{"compound": "Pd2SeS", "space_group": "#115", "method": "DFT (r2SCAN)", "volume [Å³/atom]": 20.3}